a-InGaZnO (In:Ga:Zn = 2:3:1), Ga atom (bonded to 4 O; 3.65 Å from the defect) at interstitial H (charge -1; as H on metal; nearest metals In at 1.9 Å, In at 2.0 Å, Ga at 3.0 Å, Ga at 3.2 Å and In at 3.4 Å)
functional: r2SCAN meta-GGA
remark: such values missed their lab check; a learned potential made the glass; the structure isn't a minimum in HSE06; usually not the lowest form at this charge
quadrupole coupling C_Q of ⁷¹Ga: 12.6 MHz
field-gradient asymmetry η: 0.22

a-InGaZnO (In:Ga:Zn = 1:2:1), Zn atom (bonded to 6 O; to 5 O without the defect; 2.33 Å from the defect) at interstitial H (charge -1; as a hydroxyl; nearest metals Zn at 2.3 Å, Zn at 2.4 Å, Zn at 2.6 Å, Ga at 2.8 Å and Ga at 3.5 Å)
functional: r2SCAN meta-GGA
remark: such values missed their lab check; a learned potential made the glass; metals trap two of the electrons, and in HSE06 such forms are almost never as stable as charge +1; includes a lasting rearrangement of the glass
quadrupole coupling C_Q of ⁶⁷Zn: -16.5 MHz
field-gradient asymmetry η: 0.57

decomposition of SiCl3N(CH3)2* into SiCl2N(CH3)2* and Cl* over Ni/Si-terminated NiSi(010) (lattice constants ordered b < a < c)
functional: rev-vdW-DF2
Si-Cl distance in the transition state (breaking bond): 2.09 Å
magnitude of the transition state's imaginary frequency (rigid slab): 53 cm-1
net Bader charge on the adsorbate in the transition state: -0.30 e
zero-point correction to the forward barrier: -0.01 eV

an extra Ga atom in amorphous SiO2 with one OH group to six Si, Fermi level at mid-gap
functional: HSE06 on r2SCAN geometries
remark: not checked against measurements; the glass is a bond-switching model
most stable charge state: 1 e

In2O3 (Ia-3), bixbyite-type structure, in shear on (011) along [100], other stresses relaxed
functional: r2SCAN meta-GGA
volume change (at 21% shear strain): 1.0 %
volume change (at 22.8% shear strain): 1.3 %
volume change (at 24.5% shear strain): 1.9 %
volume change (at 28% shear strain): 3.8 %

α-Al2O3, complex of a lanthanum substitutional on aluminum and a zirconium substitutional on aluminum, charge 0, spin 1/2, about C3 symmetry, nucleus: O with 3 Al at 1.81 to 1.94 Å and 1 La at 2.15 Å, 4.06 Å from the atom with the most spin, mean of 3 alike
functional: HSE06 hybrid DFT
principal ¹⁷O hyperfine value (smallest in size): -1.62 MHz
principal ¹⁷O hyperfine value (middle in size): -1.64 MHz
principal ¹⁷O hyperfine value (largest in size): -3.40 MHz
core-polarization part of the isotropic ¹⁷O hyperfine coupling: 0.20 MHz

2H-AlN, complex of a carbon substitutional on nitrogen and a calcium substitutional on aluminum, lowest-energy structure taken separately for each charge
functional: HSE06 hybrid DFT
remark: its two charges lie on unlike sites or axes; not checked against measurements
transition level above valence band (0/-1): 1.37 eV
pressure coefficient of the transition level's height above the valence band (0/-1): 9 meV/GPa
pressure coefficient of the transition level's depth below the conduction band (0/-1): 35 meV/GPa

CH3N(CH3)CHCH2 adsorbed on Al-terminated Ni2Al3(10-11)
functional: rev-vdW-DF2
remark: this method missed its lab check
adsorption energy (negative if bound): -2.22 eV
formation energy (against CH4(g), NH3(g) and H2(g)): 2.20 eV

hydroxylated anatase TiO2(001), with 4.7 terminal OH per nm², recoil ejection of Ti(OH) from the surface, Ti(OH) launched outward along the surface normal with 16.73 eV, all its atoms at one velocity, 4 Ti-O surface bonds, Ti 2.25 Å below the highest atom, 1.28 nm² cell at 0 K, single run, the outgoing fragment being the kicked atoms with any ligands still hanging on, minus any that broke away
functional: r2SCAN molecular dynamics
force pulling the departing fragment back (at 7.63 fs): 4.82 eV/Å
force pulling the departing fragment back (at 15.18 fs): 6.25 eV/Å
force pulling the departing fragment back (at 24.36 fs): 7.05 eV/Å
force pulling the departing fragment back (at 34.78 fs): 6.39 eV/Å
force pulling the departing fragment back (at 48.9 fs): 3.35 eV/Å
force pulling the departing fragment back (at 67.44 fs): 1.71 eV/Å

gas-phase dissociative electron attachment e⁻ + Ru(acac)2(cod) → Ru(acac)2⁻ + cod, acac: acetylacetonato, cod: 1,5-cyclooctadiene
functional: PBE0-D3(BJ)//ωB97X-D3(BJ)
remark: not checked against measurements
thermochemical threshold energy at 0 K: 1.13 eV

a 2-atom Bi cluster on monolayer 1T-SnS2, unreacted with the surface
functional: GGA-PBEsol
remark: the same calculation in r2SCAN+rVV10 missed its lab check
energy of the heaped or upright form less the flat-lying form: 0.49 eV

amorphous In-Ga-Zn oxide (In:Ga:Zn = 2:1:2), O atom (bonded to 2 In and 1 Ga at 1.84 to 2.18 Å), defect-free, quenched sample 5
functional: HSE06 on r2SCAN geometries
remark: such values missed their lab check; a learned potential made the glass
quadrupole coupling C_Q of ¹⁷O: 5.12 MHz

pristine Mo(110) slab, band of the W-C stretch of C bonded to three Mo, O and W (one mode per cell) at the reacting site after the step W(CO)6 → W(CO)5* + CO*, computational cell 1.1 nm² in area
functional: GGA-PBEsol
remark: such values missed their lab check in r2SCAN+rVV10; the product may have lower forms
harmonic wavenumber: 389 cm-1

the gas-phase protolysis ZrClI3 + HI → ZrI4 + HCl
functional: transition-state theory with Eckart tunneling on r2SCAN-D4//ωB97X-D3(BJ)
remark: the same calculation in ωB97M-V missed its lab check on rates
log10 of the rate constant in cm³ molecule⁻¹ s⁻¹ (100 °C, high-pressure limit): -17.5
log10 of the rate constant in cm³ molecule⁻¹ s⁻¹ (200 °C, high-pressure limit): -16.6
log10 of the rate constant in cm³ molecule⁻¹ s⁻¹ (300 °C, high-pressure limit): -16.0
log10 of the rate constant in cm³ molecule⁻¹ s⁻¹ (400 °C, high-pressure limit): -15.6

cubic Mo3Si (Pm-3n), interstitial bromine atom, p(Br2) = 1 bar, compound formation neglected
functional: r2SCAN+rVV10 on rescaled r2SCAN geometries
remark: not checked against measurements; the small cell strains the interstitial, raising its energy
log10 of the solubility in Br atoms per host atom (100 °C): -140.1
log10 of the solubility in Br atoms per host atom (400 °C): -79.9
log10 of the solubility in Br atoms per host atom (800 °C): -51.9

amorphous Si3N4 with 4.3 NH2 and 4.3 NH per nm², etch step (*N)3Si(NH2) + HF(g) + HF(g) → (*N)2SiF(NH2) + *NH + HF(g) (HF breaking the Si-N back bond, with a second HF as the proton's relay), initial d(Si–N) = 1.73, 1.73, 1.79, 1.79 Å at one Si site, 1.16 nm² supercell
functional: HSE06-D3(BJ)//r2SCAN+rVV10
remark: r2SCAN+rVV10 missed its lab check on barriers; a higher saddle may lie on the way; its edge-sharing tetrahedra may be unusually reactive; one patch of a glass that a learned potential made; one site of one small amorphous model; the saddle may be that of another motion; the surface is metastable, as it has a lower form
activation barrier (from the adsorbed state): 0.91 eV

cubic Al3Sc (Pm-3m), randomly distributed Mg_Al substitutional defects, concentration 4% on the aluminum sublattice, 2.9 per 100 sites overall
functional: r2SCAN on PBEsol geometries
rough share of the projected density of states at the Fermi level (on Sc): 72 %
rough share of the projected density of states at the Fermi level (on Al): 27 %
rough share of the projected density of states at the Fermi level (on Mg): 1 %

α-cristobalite SiO2(101) with 4.9 single silanols per nm², C atom (in C6H8Ir; bonded to H, 2 C and Ir; one of 4 alike) of the adsorbed product of the step O-H* + Ir(MeCp)(chd) → O-Ir(chd)* + MeCpH (chd = 1,3-cyclohexadiene), coverage 0.61 per nm²
functional: HSE06 ΔSCF on r2SCAN+rVV10 geometries
remark: its lab check passed, but had no case like this; the product may have lower forms
core-level C 1s binding energy (from the vacuum level of the adsorbate-free surface, calibrated to one measured line): 290.79 eV

an O vacancy in amorphous In-W-Zn oxide (In:W:Zn = 3:1:2), mean over sites
functional: r2SCAN meta-GGA
remark: a learned potential made the glass; not checked against measurements
lowest single-hop barrier (charge +2, the vacancy moves): 0.62 eV

surface step Co(CH3N(CH3)CH2CHN(CH3)CH3)Cl2* → CoCl2* + CH3N(CH3)CH2CHN(CH3)CH3* on the Co(0001) surface
functional: harmonic transition-state theory on rev-vdW-DF2
remark: this method missed its lab check on barriers
log10 of the forward rate constant in s⁻¹ (200 °C): 11.7
log10 of the forward rate constant in s⁻¹ (300 °C): 11.8
log10 of the forward rate constant in s⁻¹ (400 °C): 12.0

clean Ge(111)-2×2 with adatoms, reaction Si3H8(g) → Si2H5* + SiH3* (dissociative adsorption; Si2H5 goes to the Ge rest atom and SiH3 to the Ge adatom) at an adatom and the nearest rest atom (bare Ge and bare Ge), 1.66 nm² cell
functional: HSE06-D3(BJ)//r2SCAN+rVV10
remark: not checked against measurements
adsorption energy before reaction (negative if bound): -0.71 eV
reaction energy (from the separated reactants to the product): -1.74 eV

luzonite Ga3AlAs4 (P-43m), Hf on Al's site, an ordered alloy, with the pure elements as reservoirs
functional: HSE06 hybrid DFT
remark: a hybrid suits this metal reservoir poorly; not checked against measurements
formation energy with Fermi level in mid gap: 1.06 eV
most stable charge with Fermi level in mid gap: 1 e
formation energy with Fermi level at valence band top (charge +1): 0.22 eV
formation energy with Fermi level at valence band top (charge 0): 1.62 eV

wurtzite GaN (P63mc), interstitial B, charge +1, no free-carrier scattering, 1e20 defects/cm³
functional: r2SCAN + T-matrix and Boltzmann transport
remark: this method missed its lab check on dopants that give free carriers; the defect's scattering is probably a little low
mean phonon-defect scattering rate (1 THz): 0.10 ns⁻¹
mean phonon-defect scattering rate (1.5 THz): 0.58 ns⁻¹
mean phonon-defect scattering rate (2 THz): 2.3 ns⁻¹
mean phonon-defect scattering rate (3 THz): 29 ns⁻¹
mean phonon-defect scattering rate (4 THz): 120 ns⁻¹
mean phonon-defect scattering rate (6 THz): 51 ns⁻¹

one Sr atom on free-standing pristine monolayer 1T-HfS2, at the transition state for passing through
functional: r2SCAN+rVV10
distance from the sheet's mid-plane: 0.07 Å
Bader charge of Sr: 1.34 e
Hirshfeld moment of Sr: 0.00 μB
net spin moment: 0.0 μB
shortest Sr-S distance: 2.76 Å
shortest Sr-Hf distance: 2.88 Å

aqueous cleavage of the B-O bond of [BF3-OSiH3]⁻ (a cluster model of borosilicate glass) by acid hydrolysis with H3O⁺, explicit solvation by 3 extra waters, 1 molar etchant, direct channel, not via an adduct
functional: ωB97M-V/SMD//B3LYP-D4
remark: this method missed its lab check
electronic energy of the reactant complex relative to the separated reactants: -47.3 kJ/mol
electronic energy of the transition state relative to the separated reactants (B-O forms, B-O breaks and H transfer): 51.8 kJ/mol
electronic energy of the product complex relative to the separated reactants: -37.8 kJ/mol

reaction Si2Cl6* → 2 SiCl3* on Si-terminated CoSi2(111) precovered with 1.3 iPr-amd per nm², 1.49 nm² cell, iPr-amd: N,N'-diisopropylacetamidinate
functional: optB88-vdW//rev-vdW-DF2
remark: the same calculation in rev-vdW-DF2 missed its lab check on clean surfaces' barriers; only an estimate, as no saddle converged; the clean surface's cell may differ in width; the clean surface's value is doubtful; it binds differently on the clean surface
energy of the transition state less that on the clean surface, both relative to the gas: 0.22 eV

gaseous Fe(C2Me2)(CO)3, name: (2-butyne)tricarbonyliron
functional: binary-encounter-Bethe (BEB) theory on G0W0 levels//ωB97X-D3(BJ)
remark: not checked against measurements
total electron-impact ionization cross section at 70 eV: 22.7 Å²
total electron-impact ionization cross section at 100 eV: 23.0 Å²
total electron-impact ionization cross section at 200 eV: 19.5 Å²
total electron-impact ionization cross section at 500 eV: 12.2 Å²
total electron-impact ionization cross section at 1000 eV: 7.57 Å²

Al8SbAs7 (F-43m), interstitial Mn, an ordered alloy
functional: HSE06 hybrid DFT
remark: a lower state may be missing; this method missed its lab check on levels
emission width at 300 K (hole capture at charge +1): 0.25 eV

the reaction CH3NCCH* → CH2NCCH* + H* on Al/Cu-terminated θ-CuAl2(101)
functional: RPBE//rev-vdW-DF2
activation barrier from the adsorbed reactant: 1.11 eV

Cu2Al3 (P-3m1), free-standing 0.99 nm diameter [10-10] nanowire, 38 atoms per repeat, as Al22Cu16
functional: RPBE on rescaled r2SCAN geometries
remark: not checked against measurements; run without spin, though it may be magnetic
excess energy over the bulk crystal (0 K, surplus atoms referred to Cu metal): 0.435 eV/atom
excess energy per nominal surface area (0 K, surplus atoms referred to Cu metal): 1.15 J/m²

pristine copper (111) substrate, F atom (bonded to Sn, and to Cu of the surface; one of 3 alike) of intact adsorbed SnF4, surface coverage 1.14 nm⁻²
functional: RPBE ΔSCF on r2SCAN+rVV10 geometries
remark: not checked against measurements; partly dissociated, with a bond stretched by over 18%
core-level F 1s binding-energy shift (relative to F bonded to Sn in gaseous SnF4, after adding the adsorbate-free surface's work function): -4.51 eV

amorphous InGaZnO4 with 6.9 OH/nm², band of the antisymmetric C-H stretch of CH2 bonded to C and N (2 modes per cell) at the reacting site before the step O-SiH2(NEt2)* + H2O → O-SiH2(OH)* + HNEt2 (earlier: SiH2(NEt2)2 binds at O-H and loses NEt2 as HNEt2), computational cell 1.2 nm² in area
functional: rev-vdW-DF2
remark: one small patch, and a learned potential made the glass
mean length of the stretching bonds: 1.105 Å